Computed values

At the MACE-MPA-0 (machine-learned potential) level, monoclinic wolframite NbO₄Sc shows a ΔE_f of -3.2 eV/atom.

At the r2SCAN+rVV10 level, TaMoCoRh (space group Pmmm) shows a ΔE_f of -0.1 eV/atom.

At the PBEsol level, Hf₂RuTa₂W (space group #123) (1/1 superlattice) shows a mean density of states in a window of roughly ±0.4 eV centred on E_F of 0.918 states/eV per atom.

At the r2SCAN-L level, CdNY₃ (space group #123) shows a mean density of states in a window of roughly ±0.4 eV centred on E_F of 0.981 states/eV per atom.